compound	space group	method	result	lab value
CsNa2Ba2H5Br2	No. 139	HSE	calculated least direct gap 4.36 eV	-
Ca2BeN2	No. 72	r²SCAN	volume 12.2 Å³/atom	-
cubic BaNbO3	-	r²SCAN	density 6.70 g/cm³; cohesive energy 6.51 eV/atom; states at Fermi level 0.249 per eV per atom	-
Pa2SnO6	No. 63	r²SCAN	energy of formation -3.25 eV/atom	-
Li7Ag32InF40	No. 81	r²SCAN	energy of formation -1.54 eV/atom	-
Sc4Rh3Sn	No. 166	r²SCAN	bulk modulus 120 GPa	-
Ti3Al7Ge2	No. 12	r²SCAN	density 4.26 g/cm³; energy above competing phases 7 meV/atom; cohesive energy 4.32 eV/atom; states at Fermi level 0.26 per eV per atom	-
VNF	P4/mmm	r²SCAN	largest atomic moment 0.83 μB; magnetisation 0.32 T; size of the spin polarisation at Fermi level 81 %; lead of parallel spins over the best other order 8 meV per magnetic atom	-
Ni4Cu2Be3Si3	No. 4	r²SCAN	density 6.36 g/cm³; energy above competing phases 49 meV/atom; cohesive energy 4.66 eV/atom; states at Fermi level 0.29 per eV per atom	-
Ba7Zn2In4Sn6Br2	R-3m	r2SCAN+rVV10	energy of formation -0.93 eV/atom	-
LiB	P63/mmc	a learned potential, on slabs that it relaxed and DFT didn't	mean surface energy of the equilibrium shape, from slabs that a learned potential relaxed and DFT didn't 1.05 J/m²; share of the equilibrium shape on its main form of face, from slabs that a learned potential relaxed and DFT didn't 83 %; flatness of the equilibrium shape, from slabs that a learned potential relaxed and DFT didn't 1; elongation of the equilibrium shape, from slabs that a learned potential relaxed and DFT didn't 3.16; sphericity of the equilibrium shape, from slabs that a learned potential relaxed and DFT didn't 0.78	-
beta-Cu3Fe4V6O24	-	r2SCAN+U	net moment 0.00 μB/atom	-
Bi30MoSbSe40S8	No. 1	r2SCAN+rVV10	bulk modulus 29 GPa	-
2H-MoSe2	-	r2SCAN+rVV10	calculated band gap 0.99 eV	band gap = 1.1 eV (2H, indirect, bulk)
Si9O17	No. 144	r²SCAN	net moment 0.00 μB/atom	-
AcAl2	P6/mmm	GGA-PBEsol	bulk modulus 60 GPa	-
ordered K0.5Na0.5Ir2ZnGe2	No. 99	r2SCAN+rVV10	volume 18.9 Å³/atom	-
CaGd2Mg2Si3O12	No. 142	r²SCAN	energy of formation -3.35 eV/atom	-
(C3AsN3BrF7)(C3AsN3F8)3	No. 1	HSE06+D3	calculated band gap 5.30 eV	-
Sc4Ta2C5	Cm	r²SCAN	density 6.84 g/cm³; energy above competing phases 22 meV/atom; cohesive energy 7.14 eV/atom; states at Fermi level 0.30 per eV per atom	-
Cd14TiSe16	No. 111	r2SCAN+rVV10	volume 28.4 Å³/atom	-
Cu11O12	No. 12	r2SCANh	calculated band gap 0.34 eV	-
LiCaN(101)	No. 62	r²SCAN	surface energy 0.96 J/m2	-
La10Mg5Ga2Ge3O29	No. 1	r2SCAN+U	energy of formation -3.19 eV/atom	-